Calculated properties

crystal	space group	case	theory	remark	result
L12 Pt3Sn	Pm-3m	Au substituting for Pt, 16.7% Au	HSE06	-	density of states within about 0.4 eV of the Fermi level 0.319 states/eV per atom
Cd4HgTe5 (010)	Cm, monoclinic	4.6 Å film	PBEsol	-	ionization potential 5.3 eV
Al6AsSb5 (100)	C2, monoclinic	12.9 Å film	PBEsol+D3	-	electron affinity 4.2 eV
Nb2CuAl3	R-3m	neutral Al vacancy, 24-atom cell, from the pure elements	HSE06	doubtful: it includes the strain energy of another functional's geometry	formation energy 3.2 eV
Sr3Ca3SnSi2	P-62c, hexagonal	-	PET-MAD-S 1.6 (machine-learned potential)	-	formation energy -0.6 eV per atom
HfRhAs	-	slab model of the (10-10) surface, about 11 Å thick (on the ordered crystal's own axes), with Zr for the outermost Hf	PBEsol	-	work function 3.4 eV
OsSbTe (100)	P2_1/c, monoclinic	12.1 Å film	LDA	doubtful: it includes the strain energy of another functional's geometry	surface energy 1.2 J/m²
Ca2Cu2Ga (100)	C2/c, monoclinic	13.7 Å film	LDA	-	work function 2.8 eV
V3Zn2N (001)	P4_132, cubic	6.5 Å film	r²SCAN	-	mean distance to the nearest neighbour 2.083 Å; distance between the film's outermost nuclei 5.647 Å; shortest distance between two atoms 1.798 Å
MgNiIn (010)	Pnma, orthorhombic	10.7 Å film	rMS-RPBEl	-	work function 3.8 eV
ZrNi3Zn2	P-3m1	(10-10) surface, 3.6 Å film	PBEsol	-	work function 3.6 eV
Sc4HfCu5	P4/mmm	-	r²SCAN+SOC	-	density of states within about 0.2 eV of the Fermi level 0.772 states/eV per atom